a free-standing (001) film of 6 cation layers cut from antipolar orthorhombic (Pbca) Hf0.5Zr0.5O2, indexed on a 10.0 × 5.2 × 5.1 Å cell, Hf and Zr in alternate planes, bare | r2SCAN+rVV10 (remark: not checked against measurements) | average bond distance in metal layer 1 counting inward from the surface (mean of top and bottom): 2.058 Å | average bond distance in metal layer 2 counting inward from the surface (mean of top and bottom): 2.140 Å | average bond distance in metal layer 3 counting inward from the surface (mean of top and bottom): 2.142 Å
isolated slab with 6 metal-atom layers built from bulk P21/c HfO₂ in the (100) orientation, with 1 × (O replaced by 2 F) on each face per 27 Å² cell | r2SCAN+rVV10 (remark: not checked against measurements) | average bond distance in metal layer 1 counting inward from the surface (mean of top and bottom): 2.070 Å | average bond distance in metal layer 2 counting inward from the surface (mean of top and bottom): 2.124 Å | average bond distance in metal layer 3 counting inward from the surface (mean of top and bottom): 2.125 Å
a free-standing (201) film of 8 cation layers cut from antipolar orthorhombic (Pbca) ZrO2, indexed on a 10.1 × 5.3 × 5.1 Å cell, with 3 H2O taken up on each face per 75 Å² cell | r2SCAN+rVV10 (remark: not checked against measurements) | average bond distance in metal layer 1 counting inward from the surface (mean of top and bottom): 2.114 Å | average bond distance in metal layer 2 counting inward from the surface (mean of top and bottom): 2.151 Å | average bond distance in metal layer 3 counting inward from the surface (mean of top and bottom): 2.150 Å | average bond distance in metal layer 4 counting inward from the surface (mean of top and bottom): 2.149 Å